DFT results

crystal  system  theory  IAO charge on Ni [e]  mean intrinsic atomic orbital charge per acetate ligand [e]  average net charge per water ligand from IAO population analysis [e]  highest IAO charge on any H atom [e]  spin population ρ_s(Ni)
[Ni(C2H3O2)2(H2O)3]⁰(aq)  distorted octahedral, triplet, ligand bound by 3 carboxyl O; ligand, in any protonation state: acetate  ωB97M-V/SMD//B3LYP-D4 with no outer waters  1.37  -0.77  0.05  0.432  1.77